DFT results

crystal, system, theory, remark, result
a regular Si-O bond near the interface of SiO2 on GaN(1-100), "1.3 Å into the amorphous SiO2 from interface 1, total charge 0, reaction: Si-O + H2O → Si-OH + H-O", r2SCAN + transition-state theory with a kT/h prefactor, one path at one site in one model; the bonds that change differ from those named; may include a change elsewhere in the stack; not checked against measurements, log₁₀ of the forward reaction rate (s⁻¹) including zero-point energy at 125 °C -13.2; log₁₀ of the forward reaction rate (s⁻¹) including zero-point energy at 400 °C -2.3; zero-point-corrected log10 of the reverse reaction rate in s⁻¹ at 125 °C -17.8; zero-point-corrected log10 of the reverse reaction rate in s⁻¹ at 400 °C -5.0
a Si dangling bond (backed by two Si and one O) near the interface of HfSiO4 on Si(001), "0.7 Å into the Si from interface 1, the upper (001) face of Si against HfSiO4, total charge -1, reaction: Si-H + H in a bond of the channel → bare Si + H2", HISS + transition-state theory with a kT/h prefactor, one path at one site in one model; the bonds that change differ from those named; the reactants have a lower arrangement; the same calculation in HSE06 missed its lab check, log₁₀ of the forward reaction rate (s⁻¹) including zero-point energy at 125 °C 0.1; log₁₀ of the forward reaction rate (s⁻¹) including zero-point energy at 400 °C 5.6